{"formula": "amorphous SiO2 with 4.1 OH per nm²", "case": "band of the rock of CH3 bonded to O (6 modes per cell) at the reacting site after the step O-H* + Si(nPr)(OMe)3 → O-Si(OMe)3* + C3H8, 1.5 nm² cell", "xc": "r2SCAN+rVV10", "remark": "not checked against measurements; one small patch, and a learned potential made the glass; the product may have lower forms", "IR intensity per cell from the dynamic dipole normal to the surface [km/mol]": 30}